First-principles data

- tetragonal LaCuAl$_2$Ga (No. 107), +3% (001) biaxial strain, out-of-plane dimension fixed: PBEsol+D3(BJ) density of electronic states g(E) within roughly 0.2 eV on either side of the Fermi level 0.296 states/eV per atom, strain energy E$_s$ 20.76 meV per atom, average in-plane stress (tensile positive) 5.662 GPa
- rhombohedral In$_2$Te (No. 166), under 4 GPa pressure: PBEsol density of electronic states g(E) within roughly 0.2 eV on either side of the Fermi level 0.338 states/eV per atom
- LaCuSb (P-6m2): revTPSS density of electronic states g(E) within roughly 0.2 eV on either side of the Fermi level 0.794 states/eV per atom, average Fermi velocity 3.171 10⁵ m/s
- tetragonal VPd$_2$Au (No. 123): LDA density of electronic states g(E) within roughly 0.2 eV on either side of the Fermi level 0.893 states/eV per atom, average Fermi velocity 3.862 10⁵ m/s, modulus of rigidity (Hill average) 70.37 GPa, Hill Young's modulus E$_H$ 190.5 GPa, single-crystal elastic constant C11 355.4 GPa, single-crystal elastic constant C12 130.6 GPa
- tetragonal ZrNbAs (No. 139): optB88-vdW density of electronic states g(E) within roughly 0.2 eV on either side of the Fermi level 0.554 states/eV per atom
- trigonal HfW$_3$C$_2$As$_2$ (No. 156): HSE06 density of electronic states g(E) within roughly 0.2 eV on either side of the Fermi level 0.366 states/eV per atom
- tetragonal AgCuHgPbTe$_4$ (No. 82): vdW-DF3-opt1 density of electronic states g(E) within roughly 0.2 eV on either side of the Fermi level 0.312 states/eV per atom
- Ni4AgAl5 (P4/mmm): r²SCAN+rVV10 density of electronic states g(E) within roughly 0.2 eV on either side of the Fermi level 0.352 states/eV per atom
- C15 NbCo2 (Fd-3m): LDA (VWN)+SOC density of electronic states g(E) within roughly 0.2 eV on either side of the Fermi level 1.599 states/eV per atom
- rhombohedral NbO (No. 166): r²SCAN density of electronic states g(E) within roughly 0.2 eV on either side of the Fermi level 0.437 states/eV per atom, average Fermi velocity 7.663 10⁵ m/s
- orthorhombic AuPt$_3$ (No. 47): LDA density of electronic states g(E) within roughly 0.2 eV on either side of the Fermi level 1.421 states/eV per atom, average Fermi velocity 3.136 10⁵ m/s
- tetragonal NbNiSi (No. 129): HSE06 density of electronic states g(E) within roughly 0.2 eV on either side of the Fermi level 0.604 states/eV per atom
- tetragonal LaIr$_2$B$_2$N (No. 139), -0.8% strain applied along the [001] axis: SCAN+rVV10 density of electronic states g(E) within roughly 0.2 eV on either side of the Fermi level 0.171 states/eV per atom, strain energy E$_s$ 0.642 meV per atom, axial stress under uniaxial loading (tensile positive) -2.134 GPa
- TiW2RuN4 (P-3m1): r²SCAN+SOC density of electronic states g(E) within roughly 0.2 eV on either side of the Fermi level 0.614 states/eV per atom
- trigonal Hf$_2$WS$_3$Te$_3$ (No. 156): LDA (VWN) density of electronic states g(E) within roughly 0.2 eV on either side of the Fermi level 0.322 states/eV per atom
- tetragonal MgGdPtGe$_2$ (No. 119): PBEsol density of electronic states g(E) within roughly 0.2 eV on either side of the Fermi level 0.275 states/eV per atom, near-E$_F$ spin polarization -25.55 %, largest atomic spin magnetic moment 6.986 μ_B
- rhombohedral W$_2$NiAl$_3$ (No. 166), using the Ta$_2$NiAl$_3$ cell parameters: LDA density of electronic states g(E) within roughly 0.2 eV on either side of the Fermi level 0.436 states/eV per atom
- rhombohedral Zn$_3$InSnSe$_2$ (No. 166): HSE06 density of electronic states g(E) within roughly 0.2 eV on either side of the Fermi level 0.148 states/eV per atom
- CoCu2 (P-62m), on the lattice of CoAl2: HISS density of electronic states g(E) within roughly 0.2 eV on either side of the Fermi level 0.302 states/eV per atom, near-E$_F$ spin polarization -21.54 %, largest atomic spin magnetic moment 1.960 μ_B
- ZnNbCu4 (F-43m): PBEsol+SOC density of electronic states g(E) within roughly 0.2 eV on either side of the Fermi level 0.846 states/eV per atom
- orthorhombic Zr$_3$NiO (No. 63), +1% isotropic strain within the (001) plane: PBEsol density of electronic states g(E) within roughly 0.2 eV on either side of the Fermi level 0.693 states/eV per atom, strain energy E$_s$ 3.065 meV per atom, average in-plane stress (tensile positive) 3.062 GPa
- SrCu (R-3m), -1% uniaxial strain along [0001]: r²SCAN+SOC density of electronic states g(E) within roughly 0.2 eV on either side of the Fermi level 0.538 states/eV per atom, average Fermi velocity 5.173 10⁵ m/s, strain energy E$_s$ 0.366 meV per atom, axial stress under uniaxial loading (tensile positive) -0.350 GPa
- tetragonal Pd$_8$Ga (No. 139): LDA density of electronic states g(E) within roughly 0.2 eV on either side of the Fermi level 1.136 states/eV per atom
- orthorhombic V$_3$Cu (No. 65), using the V$_3$Pd cell parameters: HSE06 density of electronic states g(E) within roughly 0.2 eV on either side of the Fermi level 0.757 states/eV per atom, average Fermi velocity 3.525 10⁵ m/s